Computed values

[r²SCAN+U] cobalt metaborate (CoB2O4) in C2/c, #15: highest phonon frequency = 1225 cm-1, highest longitudinal phonon frequency at gamma = 1221 cm-1, mean phonon frequency = 603 cm-1, Debye temperature of the mean phonon frequency = 1157 K, widest phonon gap = 0 cm-1, zero point energy = 112.1 meV/atom
[r²SCAN+rVV10] magnesium indium selenide (MgIn2Se4) in R-3m, #166, at 600 K: median speed (heat carriers along the best direction) = 1.5 km/s, median lifetime (heat carriers along the best direction) = 10 ps
[r²SCAN and r²SCAN+rVV10] InBiSr2S5 in Cmc21, #36: static dielectric constant = 24.2
[HSE06 with spin–orbit coupling] Ru3ZrC in Pm-3m, #221: undoped Seebeck coefficient with scattering by density of states (300 K) = 2 μV/K, undoped Seebeck coefficient with scattering by density of states (600 K) = 4 μV/K, undoped Seebeck coefficient with scattering by density of states (900 K) = 5 μV/K
[r²SCAN with spin–orbit coupling] ordered RuSe0.5S1.5 in P21, #4 (remark: The undoped crystal's own electrons and holes change the coefficient by 10 μV/K or more up to 10¹⁸ per cm³ at 600 K and up to 10²⁰ at 900 K, and the second set's often at heavier doping and lower temperature too. Those values, of which some even have their sign reversed, hang on the gap, and on giving electrons and holes the same relaxation time. r2SCAN usually makes a gap too narrow. HSE06 gives these bands a gap of 1.45 eV): undoped Seebeck coefficient (best conducting, 600 K) = -463 μV/K, undoped Seebeck coefficient (best conducting, 900 K) = -316 μV/K, undoped Seebeck coefficient (second, 600 K) = -434 μV/K, undoped Seebeck coefficient (second, 900 K) = -294 μV/K, undoped Seebeck coefficient (third, 600 K) = -409 μV/K, undoped Seebeck coefficient (third, 900 K) = -278 μV/K
[r2SCAN meta-GGA] calcium peroxide (CaO2) in C2/c, #15: electronic permittivity = 3.20, ionic permittivity = 5.76, refractive index = 1.79, birefringence = 0.170, reflectance below the gap = 0.080, electronic polarisability = 3.73 Å³ per formula unit; vs experiment: CaO2 (tetragonal, I4/mmm): refractive index = 1.895 (at 589 nm)
[r2SCAN meta-GGA] CdCuAgSiS4 in I-4, #82: refractive indices for light polarised (across c) = 2.544, refractive indices for light polarised (along c) = 2.536
[r2SCAN meta-GGA] GaIrTiMg in F-43m, #216: static dielectric constant = 35.5
[r2SCAN meta-GGA] cesium hypophosphite (CsH2PO2) in Pnma, #62, P 2p core level, reference: CoP, in space group 62: binding energy from the valence band top = 130.16 eV, binding energy shift = 0.66 eV, initial state part of the shift = -2.38 eV, screening part of the shift = 3.04 eV
[r²SCAN and r²SCAN+rVV10] BaLiAs in P-6m2, #187: electronic permittivity = 8.09, ionic permittivity = 11.4, refractive index = 2.84, birefringence = 0.403, reflectance below the gap = 0.230, electronic polarisability = 13.5 Å³ per formula unit
[r2SCAN meta-GGA] BeMgSe2 in I-42d, #122: mean on site force constant (Mg) = 103 N/m, mean on site force constant (Be) = 106 N/m, mean on site force constant (Se) = 136 N/m
[r²SCAN+rVV10] HfGeTe in P4/nmm, #129: formation energy = -0.78 eV/atom
[r²SCAN+rVV10] Zr3Ba2S8 in C2/m, #12, at 600 K: lattice thermal conductivity (a) = 1.1 W/(m K), lattice thermal conductivity (b) = 1.2 W/(m K), lattice thermal conductivity (c) = 1.7 W/(m K)
[r2SCAN meta-GGA] CaYAgS3 in C2/m: strongest infrared line = 191 cm-1, strongest infrared line's intensity = 887 km/mol, total infrared intensity = 2764 km/mol, highest polar longitudinal frequency = 335 cm-1
[r2SCAN meta-GGA] MgAg2GeS4 in I-4, #82 (remark: signs depend on the cell's orientation): ions' part of the Pockels coefficient (r41) = -1.26 pm/V, ions' part of the Pockels coefficient (r63) = -1.21 pm/V, ions' part of the Pockels coefficient (r51) = 0.06 pm/V, ions' part of the Pockels coefficient (r13) = -0.07 pm/V
[r²SCAN+U+rVV10] MnSe2I12 in C2/m, #12: net magnetic moment = 0.30 μB/atom